Simulation summary

Q: What does rev-vdW-DF2 give for the band of the antisymmetric C-H stretch of CH3 bonded to N (mixed with the symmetric C-H stretch of CH3 bonded to C; the lower in wavenumber of 2 such; 2 modes per cell) at the reacting site after the step Hf(NEtMe)4 → Hf(NEtMe)3* + NEtMe* on clean β-Si3N4(0001) surface (supercell cross-section 1.5 nm²) (remark: such values missed their lab check in r2SCAN+rVV10; the product may have lower forms)?
A: The harmonic wavenumber (intensity-weighted mean) is 2916 cm-1.

Task: estimate the rev-vdW-DF2 result for substitutional W at a top-layer Si site of the Si-terminated tetragonal WSi2(112) surface.
Answer: height of W above the clean surface's top atoms 0.02 Å, displacement of W from the lattice site 0.09 Å, distance from W to the nearest Si 2.56 Å, distance from W to the nearest W 2.58 Å, Bader charge of W 0.23 e and largest displacement of a host atom 0.17 Å

Task: estimate the r2SCAN+rVV10 result for an unsupported 6-cation-layer (001) slab cleaved from ferroelectric o-ZrO2 (Pca21) (polarized along c, with F⁻ adsorbates on the positive surface and fluorine substituted for oxygen on the negative, each at a coverage of 1 per 27 Å²) (remark: not checked against measurements; rough, as the bare film leaves this phase).
Answer: energy change from the bare film (per pair of charges put on the faces, taking up HF and giving off H2O, negative if favorable) -2.313 eV

Q: What does HSE06 on r2SCAN geometries give for an O atom (bonded to 1 Ga and 3 Zn; 3.28 Å from the defect) at an O vacancy (charge +2; the missing O was bonded to 1 Ga and 3 Zn; nearest metals Ga at 2.1 Å, Zn at 2.4 Å, Zn at 2.4 Å, Zn at 2.6 Å and Zn at 2.9 Å) in amorphous multicomponent oxide with In, Ga and Zn cations in a mole ratio of 1:3:6 (remark: such values missed their lab check; a learned potential made the glass; includes a lasting rearrangement of the glass)?
A: The quadrupole coupling C_Q of ¹⁷O is -4.35 MHz.

Task: estimate the rev-vdW-DF2 on r2SCAN+rVV10 geometries result for the reaction Si-O + H2O → Si-OH + H-O of one molecule with one Si-O bond in Si4O5N2 in non-crystalline form (lowest obtained in a survey of bonds of the same type) (remark: barely checked against measurements; a learned potential made the glass; probably about 0.2 eV too low, to judge by coupled cluster on molecules).
Answer: transition-state energy (relative to the free gas and the empty glass) 0.17 eV

Task: estimate the transition-state theory on HSE06-D3(BJ)//r2SCAN+rVV10 result for the reaction SiH2Cl2(g) → SiHCl2* + H* (dissociative adsorption; SiHCl2 goes to the Ge atom and H to the Si atom) at the two atoms of one dimer (bare Si and bare Ge) on clean Si(001)-(2×1) (periodic surface cell, 2.36 nm²) (remark: r2SCAN+rVV10 missed its lab check on barriers).
Answer: log10 of the rate of crossing the barrier in s⁻¹ (from the gas at 1 Torr, per free site, 400 °C) 2.5, log10 of the rate of crossing the barrier in s⁻¹ (from the gas at 1 Torr, per free site, 600 °C) 2.2, log10 of the rate of crossing the barrier in s⁻¹ (from the gas at 1 Torr, per free site, 800 °C) 2.1, log10 of the rate of crossing the barrier in s⁻¹ (from the gas at 1 Torr, per free site, 1000 °C) 2.1, log10 of the rate constant of crossing the barrier in s⁻¹ (from the adsorbed state, 400 °C) 8.9 and log10 of the rate constant of crossing the barrier in s⁻¹ (from the adsorbed state, 600 °C) 9.5

Q: What does RPBE//rev-vdW-DF2 give for BH3/Co(0001) (remark: the same calculation in rev-vdW-DF2 missed its lab check)?
A: The adsorption energy (negative if bound) is -1.66 eV.

Task: estimate the LAK on r2SCAN geometries result for an O atom (bonded to 2 In and 2 Zn; 3.03 Å from the defect) at an O vacancy holding two H (charge +2; as one H on metal and a hydroxyl; the missing O was bonded to 1 In and 3 Zn; nearest metals Zn at 1.9 Å, Zn at 1.9 Å, In at 2.4 Å, Zn at 2.5 Å and Zn at 3.0 Å) in amorphous In-Zn-O with In:Zn = 1:3 (remark: such values missed their lab check; a learned potential made the glass).
Answer: quadrupole coupling C_Q of ¹⁷O -1.60 MHz

Task: estimate the ωB97M-V//ωB97X-D3(BJ) result for Br⁺ fragment ion production via e⁻ + InBr3(CO) → InBr2(CO) + Br⁺ + 2e⁻ in the gas phase (remark: not checked against measurements).
Answer: thermochemical threshold energy at 0 K 14.94 eV

Q: What does rev-vdW-DF2 give for the elementary step N2* → 2 N* on NiSi(111) with mixed Ni/Si termination (remark: this method missed its lab check)?
A: The activation barrier from the adsorbed reactant is 1.08 eV and the energy of the transition state relative to the gas-phase reactant is 0.79 eV.

Task: estimate the r2SCAN+rVV10 result for an O atom (in C4H10AlO; bonded to C and Al) of reacted AlMe2(OiPr) (split into C4H10AlClO (with Cl from the slab, with no bond to the surface) and CH3 (on Si)) on (2×1)-reconstructed Si(100) surface with each dimer atom capped by one Cl (areal coverage of 0.85 per square nanometer) (remark: other products may be lower).
Answer: bond length O-C 1.42 Å, bond length O-Al 1.68 Å and height above the adsorbate-free surface's top heavy atom 2.9 Å

Task: estimate the CCSD(T)//ωB97X-D3(BJ) result for dissociative ionization of gas-phase ScOBr by electron impact to give ScBr⁺ + O + 2e⁻ (remark: not checked against measurements; some of this molecule's thresholds have a large triples correction).
Answer: thermochemical threshold energy at 0 K 13.83 eV

Task: estimate the rev-vdW-DF2//r2SCAN+rVV10 result for the reaction [C2H3O2]* + HfCp(OMe)3 → OMe* + [C2H3O2]Hf(C5H5)(OMe)2* (HfCp(OMe)3 = (cyclopentadienyl)trimethoxohafnium) at a full inhibitor layer of acetic acid (bound by AcOH → C2H3O2* + ½ H2; 7.4 per nm²) on bare (110) face of tungsten (simulation cell cross-section 1.48 nm²) (remark: not checked against measurements; from a constrained structure, not a true saddle).
Answer: transition-state energy (relative to the separated reactants) 4.98 eV and activation barrier (from the adsorbed state) 5.45 eV

Task: estimate the HSE06+rVV10 on r2SCAN+rVV10 geometries result for single iron atom on free-standing graphene with a four-atom vacancy centred on one C with its three neighbours, its 6 edge atoms each bonded to one H (remark: the same calculation in r2SCAN+rVV10 missed its lab check).
Answer: binding energy (at its deepest site, against the free atom, positive if bound) 1.37 eV, energy relative to the free atom (at the transition state for passing through) 0.19 eV, energy relative to an adatom on the pristine sheet (at its deepest site) -1.23 eV and energy relative to an adatom on the pristine sheet (at the transition state for passing through) 0.33 eV

Q: What does binary-encounter-Bethe (BEB) theory on Hartree-Fock orbitals with an ωB97M-V threshold give for gaseous Mo(CO)6 (name: hexacarbonylmolybdenum) (remark: not checked against measurements; its ionization threshold is unsure; Hartree-Fock's electronic state may differ from DFT's)?
A: The total electron-impact ionization cross section at 10 eV is 0.838 Å², the total electron-impact ionization cross section at 12 eV is 1.82 Å², the total electron-impact ionization cross section at 15 eV is 3.05 Å², the total electron-impact ionization cross section at 20 eV is 5.63 Å², the total electron-impact ionization cross section at 30 eV is 11.8 Å² and the total electron-impact ionization cross section at 50 eV is 17.7 Å².

Q: What does LAK on r2SCAN geometries give for a Ga atom (bonded to 4 O; 1.95 Å from the defect) at an O vacancy holding one H (charge +1; as H on metal; the missing O was bonded to 2 Ga and 1 Zn; nearest metals Ga at 1.8 Å, Ga at 2.0 Å, Zn at 2.7 Å, Zn at 2.9 Å and Zn at 3.2 Å) in amorphous phase of InGaZnO4 (3 K/ps quench) (remark: such values missed their lab check; a learned potential made the glass)?
A: The quadrupole coupling C_Q of ⁷¹Ga is 17.6 MHz.